Computed values

According to r²SCAN, the Lomer edge dislocation in BAs in F-43m (Burgers vector 1/2⟨110⟩, line along ⟨110⟩, glide plane (001), core structure: 5/7 ring, dipole array with cores 16 Å apart) (remark: the same calculation in HSE06 missed its lab check; the crystal between the cell's cores is strongly sheared) has a highest filled level above the bulk valence band (over both cores, with a bulk gap of 1.4 eV) of 0.23 eV and a lowest empty level above the bulk valence band (over both cores, with a bulk gap of 1.4 eV) of 0.88 eV. According to HSE06 on r2SCAN geometries, the perfect 60° dislocation in BP in F-43m (Burgers vector 1/2⟨110⟩, line along ⟨110⟩, glide plane (111), core structure: glide set, with a 5/7 ring and a single period, dipole array with cores 16 Å apart) (remark: this method missed its lab check; the cell has little or no gap, so it may not be converged; an electronic state is unsure; bands overlap or are partly filled) has a highest filled level above the bulk valence band (over both cores, with a bulk gap of 1.96 eV) of 0.95 eV and a lowest empty level above the bulk valence band (over both cores, with a bulk gap of 1.96 eV) of 0.95 eV. At the dielectric-dependent r2SCAN hybrid on r2SCAN geometries level, the interstitial-type Frank partial dislocation in gallium(III) arsenide (GaAs) in F-43m (Burgers vector 1/3⟨111⟩, line along ⟨110⟩, fault plane (111), core structure: 5/7 ring, with every atom fourfold, dipole array with cores 20 Å apart) (remark: the same calculation in HSE06 missed its lab check; the cell has little or no gap, so it may not be converged; an electronic state is unsure; bands overlap or are partly filled) shows a highest filled level above the bulk valence band (over both cores, with a bulk gap of 1.37 eV) of 0.57 eV and a lowest empty level above the bulk valence band (over both cores, with a bulk gap of 1.37 eV) of 0.73 eV. At the dielectric-dependent r2SCAN hybrid on r2SCAN geometries level, the perfect 0° (screw) dislocation in aluminium phosphide (AlP) in F-43m (Burgers vector 1/2⟨110⟩, line along ⟨110⟩, core structure: shuffle set, in the middle of a six-membered ring, dipole array with cores 19 Å apart) (remark: the same calculation in HSE06 missed its lab check) shows a highest filled level above the bulk valence band (with a bulk gap of 2.58 eV) of 0.27 eV and a lowest empty level above the bulk valence band (with a bulk gap of 2.58 eV) of 2.47 eV. According to dielectric-dependent r2SCAN hybrid on r2SCAN geometries, the Frank partial of interstitial type in BN in F-43m (Burgers vector 1/3⟨111⟩, line along ⟨110⟩, fault plane (111), lowest core structure found, dipole array with cores 12 Å apart) (remark: the same calculation in HSE06 missed its lab check; the cell has little or no gap, so it may not be converged) has a highest filled level above the bulk valence band (over both cores, with a bulk gap of 6.68 eV) of 2.49 eV and a lowest empty level above the bulk valence band (over both cores, with a bulk gap of 6.68 eV) of 4.26 eV. According to r²SCAN, the Frank partial of vacancy type in Ge in Fd-3m (Burgers vector 1/3⟨111⟩, line along ⟨110⟩, fault plane (111), core structure: 5/7 ring, with every atom fourfold, dipole array with cores 17 Å apart) (remark: the same calculation in HSE06 missed its lab check; the cell has little or no gap, so it may not be converged; bands overlap or are partly filled) has a highest filled level above the bulk valence band (with a bulk gap of 0.34 eV) of 0.03 eV and a lowest empty level above the bulk valence band (with a bulk gap of 0.34 eV) of 0.02 eV. At the r²SCAN level, the perfect 0° (screw) dislocation in aluminum arsenide (AlAs) in F-43m (Burgers vector 1/2⟨110⟩, line along ⟨110⟩, core structure: glide set, reconstructed with a double period, dipole array with cores 20 Å apart) (remark: the same calculation in HSE06 missed its lab check) shows a highest filled level above the bulk valence band (with a bulk gap of 1.81 eV) of 0.23 eV and a lowest empty level above the bulk valence band (with a bulk gap of 1.81 eV) of 1.44 eV. According to HSE06 on r2SCAN geometries, the non-dissociated 60° dislocation in zinc(II) selenide (ZnSe) in F-43m (Burgers vector 1/2⟨110⟩, line along ⟨110⟩, glide plane (111), lowest core structure found, dipole array with cores 19 Å apart) (remark: this method missed its lab check; the cell has little or no gap, so it may not be converged) has a highest filled level above the bulk valence band (over both cores, with a bulk gap of 2.42 eV) of 0.47 eV and a lowest empty level above the bulk valence band (over both cores, with a bulk gap of 2.42 eV) of 0.55 eV. At the dielectric-dependent r2SCAN hybrid on r2SCAN geometries level, the perfect 0° (screw) dislocation in gallium antimonide (GaSb) in F-43m (Burgers vector 1/2⟨110⟩, line along ⟨110⟩, core structure: glide set, reconstructed with a double period, dipole array with cores 21 Å apart) (remark: the same calculation in HSE06 missed its lab check) shows a highest filled level above the bulk valence band (with a bulk gap of 0.7 eV) of 0.12 eV and a lowest empty level above the bulk valence band (with a bulk gap of 0.7 eV) of 0.54 eV. At the dielectric-dependent r2SCAN hybrid on r2SCAN geometries level, the 30° Shockley partial in C in Fd-3m (Burgers vector 1/6⟨112⟩, line along ⟨110⟩, glide plane (111), core structure: glide set, with its core atoms paired along the line, dipole array with cores 11 Å apart) (remark: the same calculation in HSE06 missed its lab check) shows a highest filled level above the bulk valence band (with a bulk gap of 5.59 eV) of 0.07 eV and a lowest empty level above the bulk valence band (with a bulk gap of 5.59 eV) of 5.40 eV. At the HSE06 on r2SCAN geometries level, the 90° Lomer dislocation in zinc telluride (ZnTe) in F-43m (Burgers vector 1/2⟨110⟩, line along ⟨110⟩, glide plane (001), lowest core structure found, dipole array with cores 21 Å apart) (remark: this method missed its lab check; the crystal between the cell's cores is strongly sheared) shows a highest filled level above the bulk valence band (over both cores, with a bulk gap of 2.24 eV) of 0.92 eV and a lowest empty level above the bulk valence band (over both cores, with a bulk gap of 2.24 eV) of 1.42 eV. At the HSE06 on r2SCAN geometries level, the undissociated basal screw dislocation in aluminum nitride (AlN) in P6$_3$mc (Burgers vector 1/3⟨11-20⟩, line along ⟨11-20⟩, core structure: glide set, reconstructed with a double period, dipole array with cores 15 Å apart) (remark: this method missed its lab check) shows a highest filled level above the bulk valence band (with a bulk gap of 5.59 eV) of 2.04 eV and a lowest empty level above the bulk valence band (with a bulk gap of 5.59 eV) of 5.14 eV.